Relaxed structures from a DFT study of Se on Si's site at the perfect 60° dislocation in Si (Fd-3m)

They can include metastable forms and reference structures, such as a clean host or a free molecule. Learned potentials proposed many of the starting structures, and made any amorphous part.

The defect in the dipole's cell (SeSi575, charge +2, net moment 0.2 μB), relaxed in r2SCAN:
576
Lattice="18.2425 -18.9558 -1.0481 21.6862 18.9558 0.6063 0 0 15.3992" pbc="T T T"
Si 23.812 -0.401 -0.184
Si 25.951 0.444 -0.195
Si 17.622 -2.759 -0.065
Si 19.835 -16.192 0.006
Si 22.117 -15.4 0.019
Si 20.041 -6.72 0.047
Si 22.252 -5.925 0.045
Si 15.472 -3.596 0.003
Si 22.092 -3.56 -0.038
Si 24.299 -2.738 -0.02
Si 15.491 -15.422 0.067
Si 15.638 -13.073 0.133
Si 22.274 -13.031 0.069
Si 24.546 -12.273 0.109
Si 17.844 -12.244 0.087
Si 17.887 -9.886 0.104
Si 24.583 -9.879 0.105
Si 20.098 -9.083 0.079
Si 13.496 -6.833 0.143
Si 26.813 -6.661 0.114
Si 15.638 -5.948 0.083
Si 29.02 -3.327 0.125
Si 11.3 -3.176 0.14
Si 13.538 -9.151 0.172
Si 26.837 -9.086 0.163
Si 29.062 -5.779 0.168
Si 11.339 -9.883 0.342
Si 31.419 -2.604 0.26
Si 10.894 -0.929 0.329
Si 9.128 -6.142 0.479
Si 38.822 -0.409 0.508
Si 32.248 -0.331 0.478
Si 34.53 0.4 0.523
Si 6.914 -6.788 0.605
Si 9.147 -3.857 0.59
Si 34.957 2.74 0.729
Si 5 -2.746 0.757
Si 30.796 3.832 0.895
Si 33.025 6.767 0.877
Si 5.441 -0.41 0.968
Si 7.714 0.311 1.037
Si 1.167 0.419 0.969
Si 30.811 6.119 1.001
Si 29.037 0.907 1.15
Si 8.402 2.62 1.132
Si 28.598 9.862 1.139
Si 28.639 3.157 1.341
Si 10.842 3.288 1.34
Si 10.836 5.739 1.294
Si 26.439 6.813 1.336
Si 13.075 9.052 1.31
Si 26.398 9.132 1.308
Si 24.305 13.068 1.349
Si 17.675 5.914 1.433
Si 24.295 5.936 1.397
Si 13.09 6.627 1.358
Si 19.887 6.709 1.432
Si 19.836 9.073 1.401
Si 15.332 9.856 1.378
Si 22.048 9.877 1.377
Si 22.098 12.237 1.395
Si 15.384 12.26 1.353
Si 17.662 13.031 1.426
Si 17.883 15.396 1.437
Si 24.468 15.419 1.42
Si 15.621 2.726 1.495
Si 22.307 2.749 1.543
Si 17.829 3.547 1.515
Si 24.458 3.583 1.477
Si 20.161 16.198 1.468
Si 13.974 -0.454 1.672
Si 20.533 -0.411 1.726
Si 16.113 0.39 1.661
Si 22.71 0.406 1.734
Si 27.169 -0.288 1.755
Si 18.796 -15.364 1.944
Si 18.748 -3.566 1.877
Si 25.517 -3.503 1.94
Si 14.373 -2.804 1.921
Si 20.932 -2.759 1.866
Si 16.573 -16.175 1.972
Si 18.945 -13.014 2.002
Si 21.179 -12.225 1.996
Si 21.22 -9.861 2.005
Si 16.793 -9.095 2.035
Si 23.455 -9.078 2.021
Si 16.733 -6.742 2.009
Si 23.408 -6.7 1.983
Si 18.917 -5.926 1.964
Si 25.64 -5.886 2.02
Si 12.362 -3.907 2.046
Si 27.748 -2.604 1.995
Si 14.577 -12.259 2.066
Si 14.61 -9.923 2.094
Si 27.944 -9.948 2.109
Si 30.134 -6.684 2.129
Si 12.434 -6.189 2.12
Si 32.414 -6.052 2.233
Se 32.472 -3.602 2.246
Si 10.236 -9.164 2.304
Si 31.158 0.713 2.269
Si 10.228 -6.865 2.366
Si 35.4 -2.592 2.375
Si 35.631 -0.305 2.443
Si 8.131 -2.949 2.547
Si 37.867 0.467 2.456
Si 5.867 -5.965 2.552
Si 5.946 -3.639 2.652
Si 33.96 3.615 2.669
Si 10.848 -0.896 2.774
Si 31.757 2.934 2.764
Si 34.057 5.945 2.775
Si 2.2 -0.395 2.899
Si 4.485 0.405 2.937
Si 8.572 -0.667 2.958
Si 4.956 2.742 2.995
Si 29.717 6.822 2.975
Si 29.698 9.125 3.037
Si 7.299 3.46 3.059
Si 7.411 5.848 3.092
Si 27.551 6.044 3.244
Si 9.697 6.581 3.197
Si 11.929 9.853 3.219
Si 25.31 9.933 3.226
Si 12.148 2.625 3.321
Si 14.283 5.876 3.305
Si 16.518 6.69 3.345
Si 23.19 6.727 3.32
Si 16.482 9.072 3.307
Si 23.136 9.082 3.296
Si 18.721 9.858 3.326
Si 18.779 12.226 3.335
Si 25.346 12.259 3.261
Si 21.02 13.03 3.331
Si 25.556 2.797 3.42
Si 14.395 3.493 3.384
Si 21.174 3.559 3.449
Si 27.647 3.719 3.372
Si 21.005 5.918 3.364
Si 21.207 15.389 3.392
Si 23.448 16.223 3.373
Si 12.691 0.307 3.501
Si 18.99 2.75 3.462
Si 17.218 -0.421 3.629
Si 19.382 0.402 3.622
Si 23.917 -0.389 3.682
Si 26.083 0.488 3.686
Si 15.483 -3.6 3.848
Si 22.096 -3.554 3.813
Si 17.63 -2.764 3.792
Si 24.31 -2.738 3.838
Si 19.834 -16.189 3.863
Si 15.48 -15.418 3.901
Si 22.113 -15.392 3.873
Si 22.272 -13.026 3.921
Si 17.844 -12.245 3.935
Si 20.099 -9.082 3.929
Si 20.043 -6.717 3.895
Si 15.637 -5.955 3.938
Si 22.255 -5.921 3.895
Si 11.221 -2.996 3.853
Si 15.633 -13.067 3.974
Si 24.544 -12.269 3.959
Si 17.887 -9.885 3.954
Si 24.582 -9.877 3.956
Si 26.836 -9.086 4.017
Si 13.509 -6.872 4.048
Si 26.811 -6.662 3.971
Si 29.059 -5.784 4.04
Si 29.019 -3.337 3.975
Si 13.542 -9.182 4.052
Si 11.336 -9.907 4.197
Si 31.405 -2.632 4.248
Si 32.09 -0.313 4.175
Si 9.137 -6.096 4.317
Si 34.437 0.421 4.321
Si 6.924 -6.761 4.447
Si 9.138 -3.799 4.415
Si 38.832 -0.416 4.373
Si 5.026 -2.748 4.624
Si 34.937 2.746 4.561
Si 33.015 6.741 4.735
Si 1.154 0.425 4.822
Si 30.802 3.779 4.769
Si 5.543 -0.422 4.859
Si 30.802 6.077 4.864
Si 7.884 0.29 4.976
Si 8.435 2.626 4.994
Si 28.601 9.887 4.984
Si 26.426 6.854 5.133
Si 26.394 9.165 5.13
Si 10.857 3.295 5.2
Si 10.842 5.743 5.15
Si 24.295 5.943 5.242
Si 13.094 6.629 5.211
Si 13.077 9.052 5.166
Si 15.333 9.857 5.216
Si 22.049 9.877 5.229
Si 15.384 12.26 5.232
Si 24.311 13.064 5.211
Si 15.61 2.726 5.342
Si 28.719 2.975 5.325
Si 24.448 3.588 5.332
Si 17.672 5.91 5.284
Si 19.885 6.707 5.286
Si 19.836 9.073 5.254
Si 22.1 12.239 5.25
Si 17.666 13.022 5.252
Si 24.485 15.418 5.286
Si 20.17 16.192 5.34
Si 22.299 2.754 5.387
Si 17.825 3.542 5.366
Si 17.907 15.377 5.367
Si 13.842 -0.5 5.495
Si 16.009 0.378 5.497
Si 20.545 -0.412 5.557
Si 22.709 0.411 5.551
Si 18.753 -3.569 5.731
Si 20.936 -2.759 5.717
Si 27.24 -0.319 5.678
Si 16.515 -16.224 5.813
Si 18.757 -15.397 5.795
Si 21.166 -12.239 5.848
Si 23.403 -6.707 5.836
Si 18.925 -5.927 5.816
Si 12.289 -3.739 5.808
Si 25.521 -3.512 5.795
Si 14.376 -2.808 5.759
Si 18.926 -13.037 5.853
Si 14.593 -12.272 5.923
Si 21.211 -9.871 5.856
Si 16.798 -9.093 5.886
Si 23.449 -9.086 5.873
Si 16.741 -6.739 5.86
Si 12.385 -6.063 5.936
Si 25.636 -5.894 5.878
Si 27.765 -2.639 5.867
Si 14.627 -9.947 5.956
Si 27.966 -9.922 5.961
Si 30.213 -6.624 5.987
Si 10.239 -9.147 6.144
Si 32.501 -5.882 6.095
Si 32.653 -3.498 6.114
Si 10.22 -6.845 6.206
Si 34.998 -2.744 6.194
Si 35.478 -0.409 6.248
Si 31.377 0.627 6.21
Si 37.766 0.394 6.287
Si 5.884 -5.962 6.409
Si 8.191 -2.95 6.422
Si 29.097 0.871 6.397
Si 5.989 -3.632 6.518
Si 34.004 3.623 6.531
Si 31.822 2.919 6.623
Si 34.073 5.949 6.63
Si 2.186 -0.387 6.735
Si 4.451 0.42 6.749
Si 4.96 2.751 6.839
Si 29.708 6.843 6.815
Si 8.773 -0.725 6.916
Si 7.304 3.481 6.901
Si 7.417 5.867 6.939
Si 29.701 9.143 6.878
Si 9.706 6.602 7.046
Si 27.576 3.886 7.134
Si 27.503 6.168 7.059
Si 23.142 9.084 7.148
Si 11.955 9.898 7.071
Si 25.327 9.908 7.088
Si 25.364 12.246 7.118
Si 12.151 2.594 7.181
Si 14.392 3.483 7.237
Si 14.28 5.868 7.158
Si 21.013 5.917 7.216
Si 16.513 6.69 7.192
Si 23.199 6.73 7.172
Si 16.476 9.073 7.156
Si 18.715 9.861 7.174
Si 18.766 12.23 7.185
Si 21.01 13.032 7.179
Si 23.447 16.23 7.223
Si 18.993 2.75 7.312
Si 25.559 2.792 7.257
Si 21.179 3.556 7.302
Si 21.217 15.391 7.258
Si 17.217 -0.416 7.444
Si 12.753 0.281 7.424
Si 23.817 -0.401 7.517
Si 19.393 0.402 7.453
Si 25.957 0.443 7.508
Si 17.621 -2.759 7.635
Si 19.827 -16.196 7.71
Si 22.112 -15.401 7.722
Si 20.041 -6.721 7.748
Si 22.251 -5.925 7.747
Si 15.471 -3.595 7.702
Si 22.095 -3.56 7.664
Si 24.303 -2.738 7.685
Si 15.485 -15.429 7.764
Si 15.636 -13.079 7.834
Si 22.273 -13.032 7.771
Si 24.546 -12.271 7.811
Si 17.842 -12.248 7.787
Si 17.886 -9.889 7.805
Si 24.588 -9.876 7.807
Si 20.097 -9.085 7.78
Si 13.496 -6.833 7.843
Si 26.832 -6.652 7.82
Si 15.637 -5.948 7.783
Si 29.086 -3.31 7.837
Si 11.301 -3.177 7.839
Si 13.537 -9.15 7.873
Si 26.844 -9.077 7.866
Si 29.084 -5.762 7.886
Si 11.339 -9.884 8.042
Si 31.53 -2.633 8.039
Si 10.894 -0.929 8.029
Si 32.238 -0.331 8.14
Si 9.128 -6.143 8.18
Si 38.804 -0.419 8.214
Si 34.511 0.399 8.214
Si 6.914 -6.79 8.306
Si 9.148 -3.858 8.289
Si 34.953 2.734 8.426
Si 5.004 -2.746 8.461
Si 30.8 3.826 8.586
Si 33.024 6.767 8.577
Si 5.444 -0.41 8.671
Si 7.716 0.312 8.738
Si 1.153 0.416 8.674
Si 30.812 6.114 8.697
Si 29.05 0.905 8.844
Si 8.404 2.621 8.834
Si 28.599 9.86 8.842
Si 28.643 3.153 9.036
Si 10.843 3.29 9.041
Si 10.84 5.742 8.996
Si 26.44 6.812 9.037
Si 13.083 9.057 9.014
Si 26.398 9.131 9.009
Si 24.303 13.067 9.049
Si 17.674 5.917 9.131
Si 24.295 5.936 9.098
Si 13.092 6.632 9.059
Si 19.886 6.712 9.131
Si 19.834 9.077 9.101
Si 15.338 9.86 9.073
Si 22.046 9.879 9.076
Si 22.094 12.239 9.096
Si 15.391 12.253 9.072
Si 17.662 13.023 9.112
Si 24.474 15.418 9.129
Si 15.621 2.727 9.194
Si 22.307 2.749 9.244
Si 17.828 3.55 9.214
Si 24.46 3.583 9.177
Si 17.835 15.39 9.169
Si 20.125 16.194 9.177
Si 13.975 -0.454 9.372
Si 20.533 -0.41 9.425
Si 16.113 0.39 9.361
Si 22.711 0.407 9.434
Si 27.183 -0.294 9.452
Si 18.76 -15.396 9.645
Si 18.747 -3.567 9.576
Si 25.535 -3.5 9.639
Si 14.373 -2.804 9.621
Si 20.931 -2.758 9.565
Si 16.524 -16.233 9.669
Si 18.929 -13.036 9.702
Si 21.167 -12.237 9.696
Si 21.215 -9.869 9.704
Si 16.792 -9.096 9.734
Si 23.452 -9.081 9.721
Si 16.732 -6.743 9.709
Si 23.411 -6.701 9.682
Si 18.916 -5.927 9.664
Si 25.645 -5.885 9.72
Si 12.362 -3.908 9.746
Si 27.776 -2.609 9.696
Si 14.575 -12.262 9.766
Si 14.609 -9.925 9.794
Si 27.968 -9.924 9.809
Si 30.222 -6.625 9.832
Si 12.433 -6.189 9.819
Si 32.511 -5.885 9.94
Si 10.236 -9.166 10.004
Si 32.642 -3.501 9.976
Si 31.172 0.702 9.962
Si 10.228 -6.866 10.066
Si 34.988 -2.758 10.051
Si 35.508 -0.429 10.137
Si 8.135 -2.95 10.247
Si 37.776 0.386 10.155
Si 5.866 -5.967 10.252
Si 5.951 -3.641 10.353
Si 33.958 3.612 10.366
Si 10.85 -0.896 10.474
Si 31.757 2.926 10.458
Si 34.056 5.942 10.474
Si 2.196 -0.395 10.6
Si 4.484 0.407 10.637
Si 8.574 -0.668 10.658
Si 4.957 2.744 10.695
Si 29.721 6.812 10.676
Si 29.7 9.117 10.738
Si 7.302 3.465 10.759
Si 7.419 5.856 10.792
Si 27.553 6.04 10.944
Si 9.707 6.597 10.896
Si 11.956 9.899 10.919
Si 25.309 9.932 10.927
Si 12.15 2.626 11.021
Si 14.285 5.877 11.005
Si 16.518 6.693 11.044
Si 23.189 6.728 11.02
Si 16.48 9.073 11.008
Si 23.134 9.083 10.996
Si 18.719 9.862 11.026
Si 18.772 12.231 11.036
Si 25.344 12.258 10.961
Si 21.013 13.032 11.032
Si 25.559 2.795 11.119
Si 14.396 3.495 11.083
Si 21.174 3.561 11.148
Si 27.651 3.713 11.07
Si 21.004 5.92 11.064
Si 21.193 15.393 11.093
Si 23.439 16.223 11.074
Si 12.692 0.308 11.201
Si 18.989 2.752 11.161
Si 17.218 -0.421 11.328
Si 19.381 0.404 11.321
Si 23.92 -0.39 11.38
Si 26.089 0.487 11.38
Si 15.482 -3.6 11.547
Si 22.097 -3.554 11.509
Si 17.63 -2.764 11.491
Si 24.311 -2.739 11.53
Si 19.826 -16.193 11.559
Si 15.469 -15.429 11.601
Si 22.107 -15.393 11.57
Si 22.271 -13.027 11.619
Si 17.84 -12.25 11.634
Si 20.096 -9.084 11.627
Si 20.042 -6.719 11.593
Si 15.636 -5.955 11.638
Si 22.254 -5.922 11.592
Si 11.223 -2.996 11.554
Si 15.63 -13.075 11.672
Si 24.544 -12.267 11.657
Si 17.885 -9.889 11.652
Si 24.587 -9.875 11.654
Si 26.842 -9.078 11.712
Si 13.509 -6.873 11.747
Si 26.828 -6.654 11.666
Si 29.078 -5.766 11.723
Si 29.07 -3.318 11.675
Si 13.541 -9.183 11.751
Si 11.336 -9.909 11.897
Si 31.495 -2.639 11.883
Si 32.068 -0.31 11.904
Si 9.137 -6.097 12.016
Si 34.41 0.411 12.023
Si 6.924 -6.763 12.146
Si 9.14 -3.799 12.115
Si 38.813 -0.425 12.067
Si 5.028 -2.747 12.321
Si 34.927 2.735 12.259
Si 33.015 6.738 12.435
Si 1.14 0.422 12.517
Si 30.811 3.762 12.474
Si 5.545 -0.422 12.557
Si 30.805 6.064 12.567
Si 7.886 0.291 12.674
Si 8.437 2.627 12.692
Si 28.602 9.884 12.683
Si 10.846 5.747 12.848
Si 26.427 6.852 12.831
Si 26.395 9.163 12.829
Si 10.858 3.298 12.899
Si 24.295 5.942 12.94
Si 13.095 6.634 12.909
Si 13.084 9.058 12.862
Si 15.339 9.859 12.923
Si 22.047 9.879 12.929
Si 22.095 12.241 12.95
Si 15.392 12.251 12.917
Si 24.309 13.064 12.911
Si 15.61 2.726 13.041
Si 28.722 2.969 13.026
Si 24.448 3.588 13.03
Si 17.671 5.913 12.985
Si 19.884 6.71 12.986
Si 19.833 9.077 12.954
Si 17.663 13.019 12.964
Si 17.835 15.384 13.017
Si 24.488 15.418 12.979
Si 20.122 16.191 13.026
Si 22.299 2.755 13.086
Si 17.825 3.544 13.066
Si 13.842 -0.5 13.195
Si 16.009 0.378 13.196
Si 22.71 0.411 13.248
Si 20.545 -0.411 13.255
Si 18.753 -3.569 13.429
Si 20.936 -2.759 13.414
Si 27.237 -0.319 13.377
Si 16.512 -16.225 13.513
Si 18.755 -15.398 13.493
Si 21.165 -12.24 13.546
Si 23.402 -6.708 13.531
Si 18.925 -5.928 13.514
Si 12.29 -3.739 13.508
Si 25.515 -3.514 13.488
Si 14.376 -2.808 13.459
Si 27.755 -2.642 13.537
Si 18.925 -13.038 13.551
Si 14.593 -12.274 13.62
Si 21.211 -9.872 13.554
Si 16.798 -9.094 13.584
Si 23.448 -9.087 13.569
Si 16.741 -6.739 13.559
Si 12.385 -6.064 13.635
Si 25.634 -5.896 13.566
Si 14.626 -9.948 13.653
Si 27.966 -9.922 13.657
Si 30.212 -6.624 13.674
Si 10.239 -9.147 13.843
Si 32.5 -5.88 13.777
Si 32.645 -3.494 13.818
Si 10.22 -6.845 13.905
Si 34.99 -2.742 13.895
Si 35.473 -0.408 13.947
Si 31.373 0.621 13.931
Si 37.762 0.393 13.986
Si 5.884 -5.962 14.106
Si 8.191 -2.95 14.121
Si 29.092 0.866 14.107
Si 5.989 -3.632 14.215
Si 34.004 3.619 14.233
Si 31.822 2.913 14.345
Si 34.073 5.947 14.33
Si 2.186 -0.388 14.424
Si 4.451 0.42 14.444
Si 4.96 2.751 14.534
Si 29.709 6.84 14.514
Si 8.773 -0.725 14.615
Si 7.304 3.481 14.598
Si 7.417 5.867 14.636
Si 29.701 9.141 14.577
Si 9.706 6.602 14.743
Si 27.577 3.884 14.832
Si 27.503 6.167 14.759
Si 23.142 9.084 14.846
Si 11.954 9.898 14.765
Si 25.327 9.908 14.786
Si 25.364 12.245 14.816
Si 12.151 2.594 14.879
Si 14.392 3.483 14.936
Si 14.28 5.868 14.856
Si 21.013 5.917 14.914
Si 16.513 6.689 14.897
Si 23.199 6.73 14.87
Si 16.476 9.072 14.858
Si 18.714 9.863 14.88
Si 18.764 12.233 14.891
Si 21.009 13.032 14.884
Si 21.209 15.393 14.928
Si 23.442 16.23 14.909
Si 18.993 2.749 15.011
Si 25.558 2.794 14.956
Si 21.179 3.556 15.001
Si 17.217 -0.417 15.143
Si 12.754 0.281 15.123
Si 19.394 0.401 15.152
